Calculated properties

| compound | space group | system | functional | remark | result |
|---|---|---|---|---|---|
| Sb4Te3Se3 | Cm, No. 8 | mobile electrons | HSE06 + SOC | - | S (600 K, doping 1e+18 cm⁻³) -39 μV/K; S (600 K, doping 1e+19 cm⁻³) -150 μV/K; S (600 K, doping 1e+20 cm⁻³) -93 μV/K |
| Ga7BN8 | Cm | electrons | HSE06 + SOC | - | S (600 K, doping 1e+18 cm⁻³) -406 μV/K; S (600 K, doping 1e+19 cm⁻³) -216 μV/K; S (600 K, doping 1e+20 cm⁻³) -72 μV/K |
| Sc2Ti2O7 | C2/m | holes | HSE06 + SOC | - | S (600 K, doping 1e+18 cm⁻³) 788 μV/K; S (600 K, doping 1e+19 cm⁻³) 590 μV/K; S (600 K, doping 1e+20 cm⁻³) 393 μV/K; S (600 K, doping 1e+21 cm⁻³) 202 μV/K |
| Y3CuSiS7 | P63, No. 173 | p-type carriers | r2SCAN + SOC | - | S (600 K, doping 1e+18 cm⁻³) 678 μV/K; S (600 K, doping 1e+19 cm⁻³) 480 μV/K; S (600 K, doping 1e+20 cm⁻³) 284 μV/K; S (600 K, doping 1e+21 cm⁻³) 105 μV/K |
| calcium tin telluride CaSn5Te6 | C2/m, No. 12 | p-type carriers | r2SCAN + SOC | The undoped crystal's own electrons and holes change the coefficient by 10 μV/K or more up to 10¹⁸ per cm³ at 600 K and up to 10¹⁹ at 900 K, and the second set's often at heavier doping and lower temperature too. Those values hang on the gap, and on giving electrons and holes the same relaxation time. r2SCAN usually makes a gap too narrow. HSE06 gives these bands a gap of 0.51 eV | S (600 K, doping 1e+18 cm⁻³) 401 μV/K; S (600 K, doping 1e+19 cm⁻³) 297 μV/K; S (600 K, doping 1e+20 cm⁻³) 168 μV/K; S (600 K, doping 1e+21 cm⁻³) 66 μV/K |
| indium(III) oxide (In2O3) | Pnma, No. 62 | p-type carriers | HSE06 + SOC | - | S (600 K, doping 1e+18 cm⁻³) 790 μV/K; S (600 K, doping 1e+19 cm⁻³) 592 μV/K; S (600 K, doping 1e+20 cm⁻³) 395 μV/K; S (600 K, doping 1e+21 cm⁻³) 210 μV/K |
| PZT 50/50 (Pb2ZrTiO6) | Cm, No. 8 | mobile electrons | HSE06 + SOC | - | S (600 K, doping 1e+18 cm⁻³) -590 μV/K; S (600 K, doping 1e+19 cm⁻³) -393 μV/K; S (600 K, doping 1e+20 cm⁻³) -206 μV/K; S (600 K, doping 1e+21 cm⁻³) -73 μV/K |
| BaPd(SeO3)2 | C2/c, No. 15 | mobile electrons | r2SCAN + SOC | - | S (600 K, doping 1e+18 cm⁻³) -781 μV/K; S (600 K, doping 1e+19 cm⁻³) -583 μV/K; S (600 K, doping 1e+20 cm⁻³) -384 μV/K; S (600 K, doping 1e+21 cm⁻³) -180 μV/K |
| sodium silicide (NaSi) | C2/c, No. 15 | p-type carriers | HSE06 + SOC | - | S (600 K, doping 1e+18 cm⁻³) 667 μV/K; S (600 K, doping 1e+19 cm⁻³) 469 μV/K; S (600 K, doping 1e+20 cm⁻³) 273 μV/K; S (600 K, doping 1e+21 cm⁻³) 101 μV/K |
| IrBi2 intermetallic | P21/c, No. 14 | mobile electrons | r2SCAN + SOC | The undoped crystal's own electrons and holes change the coefficient by 10 μV/K or more up to 10¹⁹ per cm³ at 300 K, up to 10²⁰ at 600 K and up to 10²⁰ at 900 K, and the second set's often at heavier doping and lower temperature too. Those values, of which some even have their sign reversed, hang on the overlap, and on giving electrons and holes the same relaxation time. HSE06 gives these bands a gap of 0.07 eV | S (600 K, doping 1e+18 cm⁻³) 12 μV/K; S (600 K, doping 1e+19 cm⁻³) -4 μV/K; S (600 K, doping 1e+20 cm⁻³) -108 μV/K; S (600 K, doping 1e+21 cm⁻³) -87 μV/K |
| calcium magnesium metasilicate (CaMgSi2O6) | C2/c, No. 15 | p-type carriers | r2SCAN + SOC | The holes are so heavy that they may hop rather than move in bands, which the calculation assumes | S (600 K, doping 1e+18 cm⁻³) 840 μV/K; S (600 K, doping 1e+19 cm⁻³) 641 μV/K; S (600 K, doping 1e+20 cm⁻³) 443 μV/K; S (600 K, doping 1e+21 cm⁻³) 246 μV/K |
| magnesium gallium oxide MgGa4O7 | C2/c, No. 15 | mobile electrons | HSE06 + SOC | - | S (600 K, doping 1e+18 cm⁻³) -444 μV/K; S (600 K, doping 1e+19 cm⁻³) -251 μV/K; S (600 K, doping 1e+20 cm⁻³) -92 μV/K |
| bismuth indium sulfide BiInS | C2/m, No. 12 | p-type carriers | HSE06 + SOC | - | S (600 K, doping 1e+18 cm⁻³) 346 μV/K; S (600 K, doping 1e+19 cm⁻³) 358 μV/K; S (600 K, doping 1e+20 cm⁻³) 175 μV/K; S (600 K, doping 1e+21 cm⁻³) 32 μV/K |
| Sr5Te4S | I4/mmm, No. 139 | mobile electrons | r2SCAN + SOC | - | S (600 K, doping 1e+18 cm⁻³) -569 μV/K; S (600 K, doping 1e+19 cm⁻³) -372 μV/K; S (600 K, doping 1e+20 cm⁻³) -186 μV/K; S (600 K, doping 1e+21 cm⁻³) -55 μV/K |
| yttrium iridium boride YIr4B4 | P42/n, No. 86 | mobile electrons | r2SCAN + SOC | The undoped crystal's own electrons and holes change the coefficient by 10 μV/K or more up to 10²¹ per cm³ at 300 K, up to 10²¹ at 600 K and up to 10²¹ at 900 K, and the second set's often at heavier doping and lower temperature too. Those values, of which some even have their sign reversed, hang on the overlap, and on giving electrons and holes the same relaxation time. r2SCAN can close a real gap. HSE06 gives these bands no gap | S (600 K, doping 1e+18 cm⁻³) 10 μV/K; S (600 K, doping 1e+19 cm⁻³) 10 μV/K; S (600 K, doping 1e+20 cm⁻³) 10 μV/K; S (600 K, doping 1e+21 cm⁻³) 11 μV/K |
| Ba2Ge5N8 | Pmn21 | electrons | HSE06 + SOC | - | S (600 K, doping 1e+18 cm⁻³) -427 μV/K; S (600 K, doping 1e+19 cm⁻³) -235 μV/K; S (600 K, doping 1e+20 cm⁻³) -84 μV/K |